crystal & symmetry & system & theory & result & experimental value \\
\hline
Hf$_{2}$Au$_{2}$Al$_{3}$Ga & #69 & - & DFT-r2SCAN & D$_{calc}$ 11.01 g/cm3; average nearest-neighbour interatomic distance 2.850 Å; lattice parameter along the a axis 7.941 Å; lattice parameter b 8.179 Å; c 8.377 Å; average of the 12 shortest interatomic distances from the Hf site 2.888 Å & - \\
RbVP2O8 & C2/m & - & DFT-HSE06 & D$_{calc}$ 3.043 g/cm3; average nearest-neighbour interatomic distance 1.663 Å; lattice parameter along the a axis 8.275 Å; lattice parameter b 5.078 Å; c 8.495 Å; lattice angle β of the conventional cell 93.76 deg & - \\
Rb$_{3}$NbSe$_{3}$Te & #8 & ordered, space group Cm, 53% unlike pairs & DFT-HSE06 & D$_{calc}$ 3.843 g/cm3; average nearest-neighbour interatomic distance 2.832 Å & - \\
Ti$_{3}$MoRu$_{2}$ & #164 & - & DFT-PBEsol & D$_{calc}$ 8.442 g/cm3; average nearest-neighbour interatomic distance 2.638 Å; lattice parameter along the a axis 4.343 Å; c 10.64 Å; average distance from the Ru site to the atoms in its nearest-neighbour shell 2.802 Å & - \\
MgS & F-43m & - & DFT-r2SCAN & D$_{calc}$ 2.063 g/cm3; average nearest-neighbour interatomic distance 2.452 Å; lattice parameter along the a axis 5.662 Å; smallest separation between any magnesium atom and another atom 2.452 Å & a = 5.62 Å (zincblende); MgS (cubic, Fm-3m): density = 2.68 g/cm³ (298 K) \\
In$_{4}$Bi$_{2}$Se$_{9}$ & #2 & - & r²SCAN+D3(BJ) & D$_{calc}$ 6.571 g/cm3; average nearest-neighbour interatomic distance 2.723 Å; lattice parameter along the a axis 6.960 Å; lattice parameter b 6.963 Å; c 9.854 Å; average of the 6 shortest interatomic distances from the In site 2.809 Å & - \\
RbInAsH & #186 & - & DFT-HSE06 & D$_{calc}$ 4.314 g/cm3; average nearest-neighbour interatomic distance 2.286 Å; lattice parameter along the a axis 4.346 Å; c 13.00 Å; average distance from the In site to the atoms in its nearest-neighbour shell 1.828 Å & - \\
tetraindium triselenide & #166 & - & DFT-r2SCAN & D$_{calc}$ 6.280 g/cm3; average nearest-neighbour interatomic distance 2.891 Å; lattice parameter along the a axis 4.128 Å; c 37.42 Å; average distance from the In site to the atoms in its nearest-neighbour shell 2.948 Å & - \\
indium(I) sulfide & #12 & - & DFT-PBEsol & D$_{calc}$ 5.819 g/cm3; average nearest-neighbour interatomic distance 2.670 Å; lattice parameter along the a axis 13.01 Å; lattice parameter b 3.845 Å; c 6.126 Å; lattice angle β of the conventional cell 103.0 deg & In2S (phase not stated): density = 5.87 g/cm³ \\
Cu$_{2}$InGaTe$_{4}$ & #25 & - & DFT-r2SCAN & D$_{calc}$ 5.925 g/cm3; average nearest-neighbour interatomic distance 2.614 Å & - \\
C$_{10}$H$_{6}$I$_{6}$N$_{2}$O$_{2}$ & #2 & - & rVV10 & D$_{calc}$ 3.387 g/cm3; average nearest-neighbour interatomic distance 1.420 Å; lattice parameter along the a axis 6.433 Å; lattice parameter b 6.608 Å; c 11.31 Å; average distance from the I site to the atoms in its nearest-neighbour shell 2.212 Å & - \\
Sc$_{2}$PSb & #194 & - & DFT-r2SCAN & D$_{calc}$ 4.576 g/cm3; average nearest-neighbour interatomic distance 2.747 Å; lattice parameter along the a axis 3.919 Å; c 13.24 Å; average of the 6 shortest interatomic distances from the Sb site 2.930 Å & - \\
Pd$_{7}$PbSb$_{2}$ & #69 & - & DFT-r2SCAN & D$_{calc}$ 10.83 g/cm3; average nearest-neighbour interatomic distance 2.704 Å; lattice parameter along the a axis 5.737 Å; lattice parameter b 5.739 Å; c 22.27 Å; average of the 8 shortest interatomic distances from the Sb site 2.674 Å & - \\
Al$_{2}$BN$_{2}$As & #156 & - & DFT-r2SCAN & D$_{calc}$ 3.759 g/cm3; average nearest-neighbour interatomic distance 1.840 Å; lattice parameter along the a axis 3.046 Å; c 18.44 Å; average distance from the As site to the atoms in its nearest-neighbour shell 1.982 Å & - \\
ZrPtSb & #62 & - & DFT-PBEsol & D$_{calc}$ 11.63 g/cm3; average nearest-neighbour interatomic distance 2.739 Å; lattice parameter along the a axis 6.753 Å; lattice parameter b 4.298 Å; c 8.029 Å; average of the 4 shortest interatomic distances from the Pt site 2.639 Å & - \\
Sc$_{5}$BiSiSe$_{3}$S$_{2}$ & #8 & - & DFT-r2SCAN & D$_{calc}$ 4.827 g/cm3; average nearest-neighbour interatomic distance 2.574 Å; lattice parameter along the a axis 6.797 Å; lattice parameter b 12.04 Å; c 6.823 Å; lattice angle β of the conventional cell 110.0 deg & - \\